DFT results

DFT-PBEsol predicts that Al2B3N5 [I-4m2] (+1% biaxial strain in the (100) plane) has an E_strain of 3.301 meV atom⁻¹ and a direction-averaged in-plane stress σip (positive for tension) of 7.188 GPa.
vdW-DF2 gives WIr2Ni [I4/mmm] a V/N of 15 A^3/atom.
PBEsol+DMFT predicts that O1-NiO2 [P-3m1] has a calculated VBM–CBM gap of 1.0 eV.
DFT-HSE06 gives CuPtAgAl [F-43m] a lowest q = 0 optical phonon frequency ν_opt (minus sign if imaginary) of 115.5 cm^-1.
DFT-r2SCAN predicts that CaIr2SiPb [I4mm] (remark: without LO-TO splitting) has a highest phonon wavenumber at q = 0 (without LO–TO splitting) of 390 cm^-1.
GFN1-xTB (tight binding) predicts that lonsdaleite germanium (-1% uniaxial strain along [1-100]) has a lowest q = 0 optical phonon frequency ν_opt (minus sign if imaginary) of 48.66 cm^-1.
PET-MAD-S 1.6 (machine-learned potential) gives Mg4ZnS5 [R3m] a lowest q = 0 optical phonon frequency ν_opt (minus sign if imaginary) of 48.04 cm^-1.
DFT-r2SCAN gives La5Au [P4/mmm] a DOS near EF (about ±0.4 eV) of 1.358 states/eV per atom.
PET-MAD-S 1.6 (machine-learned potential) gives Ru2CuZn [P4mm] a bulk elastic modulus of 181 GPa.
DFT-r2SCAN predicts that Ta2PtTi3 [R-3m] (remark: without LO-TO splitting) has a highest phonon wavenumber at q = 0 (without LO–TO splitting) of 425 cm^-1.
DFT-PBEsol gives CoPdAs [F-43m] a bulk elastic modulus of 177 GPa.
WC gives Ti3HfAl2C2 [P3m1] a DOS near EF (about ±0.2 eV) of 0.340 states/eV per atom.